Simulation summary

Crystal & Space group & System & Theory & Remark & Formation energy [eV] \\
\hline
Mg9LaSc2 & C2/m & V(Sc)⁰, 36 atoms per supercell, pure elements as reference & BEEF-vdW & doubtful: it includes the strain energy of another functional's geometry & 1.69 \\
Y3Zn2Ga & P-3m1 & V(Zn)⁰, 36 atoms per supercell, pure elements as reference & BEEF-vdW & doubtful: it includes the strain energy of another functional's geometry & 1.31 \\
Pd6NiCu & C2/m & neutral Pd-on-Cu antisite, 32-atom cell, from the pure elements & BEEF-vdW & doubtful: it includes the strain energy of another functional's geometry & 0.40 \\
HgZnSTe & I2_12_12_1 & V(Zn)⁰, 32 atoms per supercell, pure elements as reference & GAM & doubtful: it includes the strain energy of another functional's geometry & 1.62 \\
Ca3La2 & R-3m & La(Ca)⁰ (next to 12 Ca), 35-atom cell, Ca-rich growth conditions & r2SCAN meta-GGA & - & 0.36 \\
Ti4Ni2P3 & Amm2 & neutral Ti vacancy (site 3 of 3), 36-atom cell, from the pure elements & r2SCAN meta-GGA & - & 2.76 \\
LaY4 & R-3m & La(i)⁰, 35-atom cell, Y-rich growth conditions & HSE06 hybrid DFT & doubtful: it includes the strain energy of another functional's geometry & 1.53 \\
KNiRhCl6 & P312 & Ni(i)⁰, 27 atoms per supercell, pure elements as reference & mBEEF & doubtful: it includes the strain energy of another functional's geometry & 2.21 \\
SrMg5Zn2 & Immm & V(Mg)⁰ (10-fold site), 24 atoms per supercell, pure elements as reference & HSE06 hybrid DFT & doubtful: it includes the strain energy of another functional's geometry & 0.96 \\
ordered SnS1.25Te0.75 & Pm & V(Sn)⁰ (site 2 of 4), 24 atoms per supercell, pure elements as reference & DFT-LDA & doubtful: it includes the strain energy of another functional's geometry & 1.93 \\
ZrFe10Si2 & C2/m & N(i)⁰, 26 atoms per supercell, pure elements as reference & GGA-PBEsol & doubtful: it relaxed to a cell whose proportions differ from the given one's by over 8% & -0.04 \\
Cd5Zn3S7Se & P3m1 & Se(S)⁰ (site 7 of 7), 48 atoms per supercell, pure elements as reference & r2SCAN meta-GGA & - & 0.16 \\
Ti3TaCoAl5 & P4mm & Al(Ti)⁰ (site 2 of 3), 40 atoms per supercell, pure elements as reference & r2SCAN+SOC & doubtful: it includes the strain energy of another functional's geometry & 0.40 \\
NbVB & I4/mmm & Vac(B)⁰, 30 atoms per supercell, pure elements as reference & r2SCAN+SOC & - & 3.49 \\
CoNi3Cu4 & Cmm2 & Cu(Co)⁰, 32 atoms per supercell, pure elements as reference & MACE-MPA-0 (machine-learned potential) & - & -0.39 \\
Ca2NiTe4O10Cl2 & P-1 & V(Cl)⁰, 38 atoms per supercell, pure elements as reference & SOGGA & doubtful: it includes the strain energy of another functional's geometry & 2.40 \\
ordered Mg0.125Zn0.875O & C2 & V(Zn)⁰ (site 1 of 4), 32 atoms per supercell, pure elements as reference & MACE-MPA-0+D3(BJ) (machine-learned potential) & - & 4.76 \\
ordered In0.25Ga0.75Sb & R3m & In(Ga)⁰ (site 6 of 6), 48 atoms per supercell, pure elements as reference & SevenNet-0 (machine-learned potential) & - & 0.07 \\
NbMo2ReS8 & Imm2 & Nb(i)⁰, 24 atoms per supercell, pure elements as reference & HSE06+D3(BJ) & doubtful: it includes the strain energy of another functional's geometry & -0.19 \\
cubic rubidium manganese trichloride & - & V(Mn)⁰, 40 atoms per supercell, pure elements as reference & r2SCAN meta-GGA & doubtful: it includes the strain energy of another functional's geometry & 3.81 \\
InAl5N3As3 & Cm & neutral N vacancy (next to 4 Al), 36-atom cell, from the pure elements & r2SCAN+D3(BJ) & doubtful: it includes the strain energy of another functional's geometry & 2.88 \\
KThCuS3 & Cmcm & V(Cu)⁰, 36 atoms per supercell, pure elements as reference & r2SCAN meta-GGA & - & 1.48 \\
AgCu2Al & P4mm & Ag(Cu)⁰ (8-fold site), 32 atoms per supercell, pure elements as reference & r2SCAN+SOC & - & 0.56 \\
SrLaAg2Ge2 & P-3m1 & neutral C interstitial, 24-atom cell, from the pure elements & PET-OMat-S (machine-learned potential) & - & 2.04 \\